compound & system & theory & remark & result \\
\hline
amorphous HfO2 with 6.7 OH per nm² & tricarbonyl(cycloheptatriene)molybdenum adsorbed, 1.19 nm² cell, gas at 10 Pa & transition-state theory on r2SCAN+rVV10 & not checked against measurements; one patch of a glass that a learned potential made & log10 of the equilibrium fractional coverage by the intact molecule, ignoring reactions (250 °C) -3.6 \\
bare W(110) slab & H2O adsorbed on a full inhibitor layer of N,N-dimethylaniline (bound by PhNMe2 → C8H10N* + ½ H2; 2.0 per nm²), 1.48 nm² cell, gas at 10 Pa & transition-state theory on optB88-vdW//r2SCAN+rVV10 & r2SCAN+rVV10 missed its lab check on layers' densities and losses & log10 of the equilibrium fractional coverage by the intact molecule, ignoring reactions (250 °C) -7.2 \\
clean TiN(100) & TiI4 adsorbed on a full inhibitor layer of butanethiol (bound by BuSH → C4H9S* + ½ H2; 5.6 per nm²), 1.78 nm² cell, gas at 10 Pa & transition-state theory on rev-vdW-DF2//r2SCAN+rVV10 & not checked against measurements; its electronic state is in doubt; the reference layer relaxed to a lower form; with estimated vibrations & log10 of the equilibrium fractional coverage by the intact molecule, ignoring reactions (400 °C) -11.5 \\
Ru(0001) with a (2×2) overlayer of 0.25 ML O in hcp hollow sites & HfCl4 adsorbed on a full inhibitor layer of (dimethylamino)trimethylsilane (bound by SiMe3(NMe2) → SiC3H9* + C2H6N*; 1.1 per nm²), 1.76 nm² cell, gas at 10 Pa & transition-state theory on optB88-vdW//r2SCAN+rVV10 & not checked against measurements; the inhibitors move aside, over an unknown barrier; with estimated vibrations & log10 of the equilibrium fractional coverage by the intact molecule, ignoring reactions (250 °C) 0.0 \\
SiOCH, modeled as methylated amorphous SiO$_{2}$ with 2.8 Si-CH$_{3}$ and 1.4 OH per nm² & TiI4 adsorbed on a full inhibitor layer of (dimethylamino)trimethylsilane (bound by SiMe3(NMe2) + H* → SiC3H9* + C2H7N; 0.7 per nm²), 1.45 nm² cell, gas at 10 Pa & transition-state theory on ωB97M-V//r2SCAN+rVV10 & not checked against measurements; one patch of a glass that a learned potential made; the slab may have a lower form; with estimated vibrations & log10 of the equilibrium fractional coverage by the intact molecule, ignoring reactions (400 °C) -9.1 \\